First-principles data

intermetallic CsRbAgBi [Ama2]; r2SCAN; transverse speed of sound in a polycrystal: 0.993 km/s; elastic Debye temperature: 95.22 K
Rb2Li2ZrSe4 (rubidium lithium zirconium selenide) [C222]; PBEsol; transverse speed of sound in a polycrystal: 1.611 km/s; elastic Debye temperature: 173.1 K
disilver sulfide [Cmcm]; PBEsol; transverse speed of sound in a polycrystal: 1.160 km/s; elastic Debye temperature: 144.9 K [experiment: Ag2S (α, monoclinic, P21/c): Debye temperature = 70 K]
Ag2MgSnSe2Te2 [C2]; r2SCAN; transverse speed of sound in a polycrystal: 1.569 km/s; elastic Debye temperature: 168.8 K
PdInF6 (palladium indium fluoride) [P2_1/c]; PET-MAD-S 1.6 (machine-learned potential); transverse speed of sound in a polycrystal: 2.095 km/s; elastic Debye temperature: 289.4 K
VNi2Si3 (vanadium nickel silicide) [I-42d]; SevenNet-l3i5 (machine-learned potential); transverse speed of sound in a polycrystal: 2.651 km/s; elastic Debye temperature: 377.1 K
Cd4AsSe2I [Ama2]; MACE-MPA-0+D3(BJ) (machine-learned potential); transverse speed of sound in a polycrystal: 1.244 km/s; elastic Debye temperature: 133.4 K
Y2ScAlN4 (yttrium scandium aluminum nitride) [Cmmm]; PBEsol; transverse speed of sound in a polycrystal: 4.849 km/s; elastic Debye temperature: 690.4 K
CsLaPbF6 (cesium lanthanum lead fluoride) [P31c], P3 order with 100% unlike pairs; PET-MAD-S 1.6 (machine-learned potential); transverse speed of sound in a polycrystal: 1.673 km/s; elastic Debye temperature: 215.9 K
trirutile zinc tantalate; PBEsol; transverse speed of sound in a polycrystal: 3.173 km/s; elastic Debye temperature: 468.7 K
LaCr2SiGeC [P4mm]; HSE06; transverse speed of sound in a polycrystal: 3.803 km/s; elastic Debye temperature: 501.6 K
intermetallic CoAu2Ga2 [P3m1]; PBEsol; transverse speed of sound in a polycrystal: 1.474 km/s; elastic Debye temperature: 196.5 K
Mg2Y2Rh4SnSi3 [C2/m], P-1 order with 46% unlike pairs; MACE-MPA-0 (machine-learned potential); transverse speed of sound in a polycrystal: 2.870 km/s; elastic Debye temperature: 364.7 K
Cs2Au2HfSe4 (cesium gold hafnium selenide) [C222]; PBEsol; transverse speed of sound in a polycrystal: 1.500 km/s; elastic Debye temperature: 160.4 K
NaYSSe [R3m]; PBEsol; transverse speed of sound in a polycrystal: 2.715 km/s; elastic Debye temperature: 312.9 K
ScBiSe3 [P21/m]; PBEsol; transverse speed of sound in a polycrystal: 1.533 km/s; elastic Debye temperature: 169.4 K
intermetallic Cr7Ga [I4/mmm]; r2SCAN (remark: doubtful); transverse speed of sound in a polycrystal: 4.168 km/s; elastic Debye temperature: 574.8 K
MgScAu4Zn2 [R3m], R3m order with 75% unlike pairs; MACE-MPA-0 (machine-learned potential); transverse speed of sound in a polycrystal: 1.297 km/s; elastic Debye temperature: 168.5 K
MnSiAl2 [I4/mmm]; LDA (remark: doubtful); transverse speed of sound in a polycrystal: 3.620 km/s; elastic Debye temperature: 515.4 K
MgHgZn2Te4 (magnesium mercury zinc telluride) [Ama2]; PET-OMAD-S+D3(BJ) (machine-learned potential); transverse speed of sound in a polycrystal: 1.607 km/s; elastic Debye temperature: 173.7 K
VFe4AlSi2 (vanadium iron aluminum silicide) [R3m], R3m order with 25% unlike pairs; MACE-MPA-0 (machine-learned potential); transverse speed of sound in a polycrystal: 4.204 km/s; elastic Debye temperature: 629.8 K
AsNO [I2_12_12_1], on the lattice of PNO; PBEsol; transverse speed of sound in a polycrystal: 2.185 km/s; elastic Debye temperature: 314.9 K
Pb3ZnSSe3 [Cm]; r2SCAN; transverse speed of sound in a polycrystal: 1.409 km/s; elastic Debye temperature: 153.1 K
Ba2Pd2TeSeO12 [C2]; PBEsol; transverse speed of sound in a polycrystal: 2.724 km/s; elastic Debye temperature: 371.4 K